DFT results

TiMn4Sn [No. 216], neutral Ti antisite on the Mn site (TiMn), 24-atom simulation cell by v2-sregTM (remark: doubtful: the cells may be in different spin or electronic states, so their differences needn't come from the stated change) => mean density of states in a window of roughly ±0.4 eV centred on EF 0.986 states/eV per atom, spin polarisation in the vicinity of the Fermi level 22.74 %, total magnetic moment per cell 9.103 μB, max. atomic spin moment ms 1.350 μB
CsCl-type RhIn [No. 221] by mTASK => mean density of states in a window of roughly ±0.4 eV centred on EF 0.458 states/eV per atom
Sr2Zn4In3Ge [No. 21], Pb substitutional on In (PbIn) (4-fold site), 1 out of 9 by DFT-r2SCAN => mean density of states in a window of roughly ±0.4 eV centred on EF 0.352 states/eV per atom
BaPdIn [No. 198] by r²SCAN+SOC => mean density of states in a window of roughly ±0.4 eV centred on EF 0.619 states/eV per atom